DFT results

the free ion's multiplets predicts that cubic Ge13Ru4Sm3 (space group Pm-3n, No. 223) has a free f ion's effective moment at 300 K of 1.6 μB.
the free ion's multiplets predicts that pyrochlore Eu2Hf2O7 has a free f ion's effective moment at 300 K of 3.1 μB.
the free ion's multiplets gives orthorhombic AlDyO3 a free f ion's effective moment at 300 K of 10.6 μB.
the free ion's multiplets gives monoclinic CrO6Yb2 (space group C2/c, No. 15) a free f ion's effective moment at 300 K of 4.5 μB.